According to hybrid DFT (HSE06), ordered Hf0.5Ti0.5Ni (100) (space group P2_1/m, monoclinic) (thickness t = 14.2 Å) (remark: doubtful: it includes the strain energy of another functional's geometry) has a surface energy σ of 1.80 J m⁻².
At the DFT (r2SCAN) level, NaO (space group P6_3/mmc, hexagonal) shows a calculated min. direct gap of 2.449 eV.
According to HSE06+D3, a freestanding sheet of Mg2Al2S2Se3 (space group P-3m1, trigonal) (N = 2 layers) has a valence band maximum below the vacuum level of 5.34 eV.
At the r²SCAN+D4 level, Se substituting for Br (3-fold site) in Cs3Li2Br5 (space group Cm) (1 in 15) shows a cell spin magnetic moment of 1 Bohr magnetons and a highest spin magnetic moment among all atomic sites of 0.560 Bohr magnetons.
According to DFT (r2SCAN), a neutral titanium vacancy (V_Ti) (site 1 of 2) in CaTi4O8 (space group R-3m, rhombohedral) (cell size N_atoms = 26) has an average nearest-neighbor outward relaxation at the defect site of 0.106 angstrom and a displacement d_max of the most displaced host atom of 0.365 angstrom.
At the DFT-PBEsol level, ordered Ge1.5Si1.5C (space group Pmm2, orthorhombic) shows an average DOS within approximately ±0.4 eV of the Fermi level of 0.101 states/eV per atom.
At the DFT (r2SCAN) level, silver replacing iridium (Ag_Ir) (site 3 of 3) in W2Ru3Ir3 (space group Pm, monoclinic) (1-in-12 replacement) shows an average DOS within approximately ±0.4 eV of the Fermi level of 0.495 states/eV per atom.
At the MS-PBEl level, a neutral gallium vacancy (V_Ga) (site 1 of 2) in Ga2Al3BAs6 (space group Pm, monoclinic) (cell size N_atoms = 24) shows a calculated E_gap (HOMO-LUMO) of 0.000 eV.
At the HISS level, Ba15ZrCa8Au8 (space group I4mm, tetragonal) shows an average DOS within approximately ±0.4 eV of the Fermi level of 0.817 states/eV per atom.
At the DFT (r2SCAN) level, Ti4MnRh3 (space group P4/mmm, tetragonal) shows a lattice constant a of 2.985 angstrom and a c-axis lattice parameter of 12.79 angstrom.
According to HSE06@PBE, Cs2AgBiI5Br (space group I4mm) has a calculated energy band gap of 1.52 eV.
At the DFT-PBEsol level, La2PuB6C3 (space group R-3m) (remark: not the ground state) shows an average DOS within approximately ±0.4 eV of the Fermi level of 0.644 states/eV per atom, a spin polarization near EF of 58.00 %, an ω_max(Γ) of the simulation cell of 1387 cm-1 and a highest spin magnetic moment among all atomic sites of 4.528 Bohr magnetons.
At the hybrid DFT (HSE06) level, Ir substituting for Nb in fergusonite LaNbO4 (space group C2/c) (1 in 4) (remark: doubtful) shows a substitution energy E_sub of 9.14 eV.
At the PET-MAD-S 1.6 (machine-learned potential) level, neutral interstitial carbon (C_i) in MgSc2Ge2 (space group P4/mbm, tetragonal) (vs. pure elements, 30 atoms/cell) shows an energy of formation of -0.15 eV.
At the PBEsol+U level, NiTaO4 (100) (space group I4_1md, tetragonal) (thickness t = 9.8 Å) (remark: doubtful: it includes the strain energy of another functional's geometry) shows a surface energy σ of 0.94 J m⁻².
According to DFT (r2SCAN), NiZrP2 (100) (space group P4/nmm, tetragonal) (thickness t = 3.6 Å) has an average DOS within approximately ±0.2 eV of the Fermi level of 0.446 states/eV per atom.